Computed values

Ca₅Al₂Si₂N₈ in Pbcn, No. 60 by r2SCAN -> highest LO frequency of the IR-active modes 992 cm^-1
GaCrF6 in R-3 by r²SCAN+U -> vib. free energy (50 K) 61 meV per atom, vib. free energy (100 K) 59 meV per atom, vib. free energy (200 K) 50 meV per atom, vib. free energy (298 K) 33 meV per atom, vib. free energy (600 K) -55 meV per atom, vib. free energy (1000 K) -230 meV per atom
Sr5SnSe6 in C2/m by r²SCAN+rVV10 (remark: without LO-TO splitting) -> highest-frequency Γ mode without LO–TO splitting 165 cm^-1
GeS₂ (germanium(IV) sulfide) in P4₂/nmc, No. 137 by r²SCAN+rVV10 and r²SCAN -> Fröhlich α (electrons) 0.552, electron polaron stabilization energy 20 meV, m*_pol (electron) 0.27 m0, Fröhlich polaron coupling constant for holes 1.40, polaron binding energy Ep (holes) 51 meV, h⁺ polaron eff. mass 1.8 m0
BaPr₂ZnS₅ in I4/mcm, No. 140 by r2SCAN -> Ba root mean square displacement (1D RMSD) at 298 K 0.112 Å, Pr root mean square displacement (1D RMSD) at 298 K 0.085 Å, Zn root mean square displacement (1D RMSD) at 298 K 0.095 Å, S root mean square displacement (1D RMSD) at 298 K 0.103 Å
6H-Ba₃CoSb₂O₉ by r²SCAN+U and HSE06 -> static dielectric constant ε0 18
FeZr6Cl14 in Cmce by r²SCAN+rVV10 -> average self-force constant of Fe 380 N/m, average self-force constant of Zr 226 N/m, average self-force constant of Cl 83 N/m
chalcopyrite In₀.₅Al₀.₅As by r2SCAN (remark: signs depend on the cell's orientation) -> second-order non-linear optical coefficient d14 63.4 pm/V
MgBeO₂ in Pna2₁, No. 33, at 300 K by r2SCAN -> median free path ℓ of the phonons that carry heat 68 nm, median vg of heat-carrying phonons 4.8 km/s, median lifetime of heat-carrying phonons 12 ps
Sr2Cu(BO3)2 in C2/m, at 600 K by r2SCAN -> κ_lat 1.7 W/m·K, lattice contribution to thermal conductivity in the isotopically pure limit 1.8 W/m·K, κL at 100 nm grain size 1.6 W/m·K, lattice heat diffusivity 0.58 mm²/s, heat capacity at constant volume (Cv) 3.03 MJ/(m³ K), Cv-weighted anharmonic phonon linewidth as % of frequency 7.0
MgIn₂Se₄ (magnesium indium selenide) in R3̄m, No. 166 by r²SCAN+rVV10 -> Mg root mean square displacement (1D RMSD) at 298 K 0.134 Å, In root mean square displacement (1D RMSD) at 298 K 0.118 Å, Se root mean square displacement (1D RMSD) at 298 K 0.116 Å
Tm₂Mn₂O₇ in Fd3̄m, No. 227 by r²SCAN+U -> Tm root mean square displacement (1D RMSD) at 0 K 0.032 Å, Mn root mean square displacement (1D RMSD) at 0 K 0.033 Å, O root mean square displacement (1D RMSD) at 0 K 0.051 Å